Computed values

| Formula | Case | Theory | Remark | Result |
|---|---|---|---|---|
| Si(100)-(2×1):H,NH2 (one of each per dimer, NH2 at the same end of every dimer in a row) | band of the symmetric N-H stretch of NH2 bonded to Si (2 modes per cell) at the reacting site after the step N-H* + HfCl4 → N-HfCl3* + HCl, computational cell 1.2 nm² in area | rev-vdW-DF2 | the product may have lower forms | average bond length for the stretching mode 1.023 Å |
| α-cristobalite SiO2(101) slab bearing 4.9 NH2 per square nanometer of surface | band of the antisymmetric N-H stretch of weakly hydrogen-bonded NH2 bonded to Si (8 modes per cell), computational cell 1.6 nm² in area | rev-vdW-DF2 | one of several forms of this termination | average bond length for the stretching mode 1.020 Å |
| β-Si3N4(0001) covered with NH2 (6.0 nm⁻²) and NH (6.0 nm⁻²) | band of the N-H stretch of weakly hydrogen-bonded NH bonded to two Si (one mode per cell) at the reacting site after the step N-H* + MoF6 → N-MoF5* + HF, computational cell 1.5 nm² in area | r2SCAN+rVV10 | the product may have lower forms | average bond length for the stretching mode 1.018 Å; Cartesian interatomic force constant along the bond 39.7 eV/Å²; H-bond length d(H···F) 2.25 Å |